Computed values

Calculations on tau-manganese aluminum (cell parameters taken from MnGa) with r²SCAN yield an electronic density of states near the Fermi level (within about 0.2 eV) of 0.515 states/eV per atom, a ⟨v_F⟩ of 5.303 10⁵ m/s, a DOS spin polarization near E_F of -44.81 % and a maximum local spin moment of 2.835 μ_B. Experimentally, unstrained MnAl (τ, P4/mmm) has an ordered moment of 1.94 μB (for Mn).

Calculations on CoNiGeSi [Pmm2] with WC yield an electronic density of states near the Fermi level (within about 0.2 eV) of 0.536 states/eV per atom and a ⟨v_F⟩ of 3.074 10⁵ m/s.

Calculations on Li₂Mg₂CS [P4mm] with GGA-PBEsol yield a formation enthalpy of -0.30 eV/atom.

Calculations on monoclinic gallium(III) oxide (ε_biax = +1.2% in the (001) plane) with GGA-PBEsol yield an a-axis length of 12.42 Å, a lattice constant b of 3.086 Å, a c-axis lattice parameter of 5.773 Å, a ρ of 5.794 g cm⁻³, an average nearest-neighbor distance of 1.874 Å and a min. O–1NN distance of 1.841 Å. Measurements on Ga2O3 (C2/m) find a = 4.982, c = 13.433 Å (298 K, on the paper's own axes). Measurements on unstrained Ga2O3 (β, C2/m) find a density of 5.9 g/cm³.

With PET-MAD-S 1.6 (machine-learned potential), we obtain for AuGaAl2Sb4 [Cm] a Hill shear modulus of 16.53 GPa, a Hill-averaged Young's modulus of 44.95 GPa, a VRH Poisson's ratio of 0.360, a longitudinal sound velocity v_l (polycrystalline) of 3.638 km s⁻¹, a polycrystalline shear wave velocity of 1.701 km s⁻¹ and an elastic Debye temperature θ_D of 184.8 K.

With GGA-PBEsol, we obtain for K₃InCl₆ [Fm-3m] (4.5 GPa) an effective mass of electrons of 0.44 m0.

With r²SCAN, we obtain for PbSi₅C₃Ge₃ [Cm] a cell volume per atom of 16.2 Å^3/atom.

Calculations on MnNiP [P-62m] (ε_biax = -1.6% in the (0001) plane) with GGA-PBE yield an electronic density of states near the Fermi level (within about 0.2 eV) of 0.559 states/eV per atom, a DOS spin polarization near E_F of -53.92 %, a maximum local spin moment of 2.258 μ_B, an E_strained − E_unstrained of 5.543 meV atom⁻¹ and a half-trace of the in-plane stress tensor (compression negative) of -5.193 GPa.